DFT results

Formula; System; Theory; Remark; Mean E_seg per solute from the lowest-energy site in bulk Cu, negative if bound [eV]
F solute at the 52.2° asymmetric (3 -4 0)/(2 -11 10) boundary, Σ75, in FCC Cu; lowest-energy configuration from the search, coverage 4.17 nm⁻²; r2SCAN; "not checked against measurements; the solute changed the boundary's structure"; -1.50